Relaxed structures from a DFT study of the reaction Co(CH2CHCH2)(CO)3* → Co(CH2CHCH2)(CO)2* + CO* on Si-terminated CoSi2(111) precovered with 8.1 Cl per nm²

They can include metastable forms and reference structures, such as a clean host or a free molecule. Learned potentials proposed many of the starting structures, and made any amorphous part.

A slab (Cl12Co48Si96), relaxed in rev-vdW-DF2 with the first 72 atoms held:
156
Lattice="13.1029 0 0 -6.5515 11.3475 0 0 0 32.5" pbc="T T F"
Si 4.368 0 6
Si 10.919 0 6
Si 1.092 1.891 6
Si 7.643 1.891 6
Si -2.184 3.783 6
Si 4.368 3.783 6
Si 1.092 5.674 6
Si 7.643 5.674 6
Si -2.184 7.565 6
Si 4.368 7.565 6
Si -5.46 9.456 6
Si 1.092 9.456 6
Co 2.184 0 6.772
Co 8.735 0 6.772
Co -1.092 1.891 6.772
Co 5.46 1.891 6.772
Co 2.184 3.783 6.772
Co 8.735 3.783 6.772
Co -1.092 5.674 6.772
Co 5.459 5.674 6.772
Co -4.368 7.565 6.772
Co 2.184 7.565 6.772
Co -1.092 9.456 6.772
Co 5.459 9.456 6.772
Si 0 0 7.544
Si 6.551 0 7.544
Si 3.276 1.891 7.544
Si 9.827 1.891 7.544
Si 0 3.783 7.544
Si 6.551 3.783 7.544
Si -3.276 5.674 7.544
Si 3.276 5.674 7.544
Si 0 7.565 7.544
Si 6.551 7.565 7.544
Si -3.276 9.456 7.544
Si 3.276 9.456 7.544
Si 2.184 0 9.088
Si 8.735 0 9.088
Si -1.092 1.891 9.088
Si 5.46 1.891 9.088
Si 2.184 3.783 9.088
Si 8.735 3.783 9.088
Si -1.092 5.674 9.088
Si 5.459 5.674 9.088
Si -4.368 7.565 9.088
Si 2.184 7.565 9.088
Si -1.092 9.456 9.088
Si 5.459 9.456 9.088
Co 0 0 9.861
Co 6.551 0 9.861
Co 3.276 1.891 9.861
Co 9.827 1.891 9.861
Co 0 3.783 9.861
Co 6.551 3.783 9.861
Co -3.276 5.674 9.861
Co 3.276 5.674 9.861
Co 0 7.565 9.861
Co 6.551 7.565 9.861
Co -3.276 9.456 9.861
Co 3.276 9.456 9.861
Si 4.368 0 10.633
Si 10.919 0 10.633
Si 1.092 1.891 10.633
Si 7.643 1.891 10.633
Si -2.184 3.783 10.633
Si 4.368 3.783 10.633
Si 1.092 5.674 10.633
Si 7.643 5.674 10.633
Si -2.184 7.565 10.633
Si 4.368 7.565 10.633
Si -5.46 9.456 10.633
Si 1.092 9.456 10.633
Si 6.519 0.039 12.174
Si 3.304 1.822 12.163
Si 9.794 1.931 12.174
Si 6.58 3.713 12.163
Si -0.033 3.822 12.174
Si 9.856 5.605 12.163
Si 3.243 5.713 12.174
Si 0.028 7.496 12.163
Si 6.519 7.604 12.174
Si 3.304 9.387 12.163
Si -3.308 9.495 12.174
Si 6.58 11.279 12.163
Co 1.097 1.862 12.879
Co 4.373 3.754 12.879
Co 7.649 5.644 12.879
Co -2.178 7.536 12.879
Co 1.098 9.427 12.879
Co 4.373 11.319 12.879
Co 7.639 1.882 13.176
Co 10.915 3.773 13.176
Co 1.087 5.665 13.176
Co 4.363 7.556 13.176
Co 7.639 9.447 13.175
Co -2.189 11.338 13.175
Si 12.035 1.834 13.476
Si 2.208 3.725 13.475
Si 5.484 5.616 13.475
Si 8.759 7.507 13.476
Si -1.068 9.398 13.475
Si 2.208 11.29 13.475
Si 2.136 0.067 13.777
Si 5.412 1.958 13.776
Si 8.688 3.849 13.776
Si -1.14 5.74 13.777
Si 2.136 7.631 13.776
Si 5.412 9.523 13.776
Si 10.746 0.281 15.195
Si 0.919 2.172 15.196
Si 4.194 4.064 15.195
Si 7.47 5.955 15.195
Si -2.357 7.846 15.195
Si 0.919 9.738 15.196
Si 4.128 0.394 15.483
Si 7.404 2.285 15.484
Si 10.68 4.176 15.484
Si 0.852 6.067 15.484
Si 4.128 7.958 15.484
Si 7.404 9.85 15.483
Co 8.515 0.367 15.63
Co 11.791 2.258 15.63
Co 1.963 4.149 15.63
Co 5.239 6.04 15.63
Co 8.515 7.931 15.63
Co -1.312 9.822 15.63
Co 1.96 0.368 16.064
Co 5.235 2.26 16.062
Co 8.511 4.152 16.063
Co -1.316 6.043 16.064
Co 1.959 7.934 16.063
Co 5.235 9.825 16.062
Si 6.395 0.258 16.611
Si 9.672 2.15 16.611
Si -0.156 4.041 16.611
Si 3.12 5.931 16.611
Si 6.396 7.824 16.611
Si -3.431 9.714 16.611
Si 12.803 0.504 16.676
Si 2.976 2.396 16.676
Si 6.251 4.287 16.676
Si 9.527 6.179 16.676
Si -0.301 8.07 16.676
Si 2.976 9.961 16.676
Cl 6.366 0.3 18.684
Cl 12.864 0.388 18.747
Cl 9.643 2.191 18.684
Cl 3.037 2.279 18.746
Cl -0.186 4.081 18.685
Cl 6.314 4.171 18.746
Cl 3.089 5.972 18.684
Cl 9.589 6.062 18.747
Cl 6.365 7.865 18.684
Cl -0.239 7.951 18.747
Cl -3.462 9.757 18.684
Cl 3.036 9.844 18.747
